DFT results

HSE06 predicts that Cs3RbHg2Cl8 (P-3m1) has a calculated band gap of 4.52 eV. r2SCAN+rVV10 predicts that C8H3F2MnO5 (P21/c) has a calculated band gap of 4.11 eV.